Calculated properties

Calculations on La3Au3Sb2AsH3 (space group R3) with WC (remark: doubtful: it includes the strain energy of another functional's geometry) yield an energy of formation of -0.8 eV/atom.
Calculations on HfCo5 (space group F-43m) with LAK (remark: doubtful: it includes the strain energy of another functional's geometry) yield an energy of formation of -0.1 eV/atom.
With DFT-r2SCAN, we obtain for Hf3Ni2Si3Ge (space group Cm) an energy of formation of -0.7 eV/atom.
With PBEsol+D3(BJ), we obtain for Sb2TeSeS (space group C2/m) an energy of formation of -0.3 eV/atom.
Calculations on TiSn3S8 (space group P3m1) with DFT (LDA) (remark: doubtful: it includes the strain energy of another functional's geometry) yield an energy of formation of -0.7 eV/atom.
With DFT-r2SCAN, we obtain for LaIr2In2 (space group I4/mmm) an energy of formation of -0.4 eV/atom.
Calculations on Cs2SiF6 (space group Fm-3m) with DFT-HSE06 (remark: doubtful: it includes the strain energy of another functional's geometry) yield an energy of formation of -3.3 eV/atom. Measurements on it find a formation enthalpy of -2801 kJ/mol (298 K).
With r²SCAN+SOC, we obtain for In2GaBP4 (space group I-42m) an energy of formation of -0.3 eV/atom.